First-principles data

AuNaBr2 (R-3m), at 1 GPa
functional: PBEsol
remark: doubtful
directionally averaged hole effective mass (harmonic mean): 0.876 m_0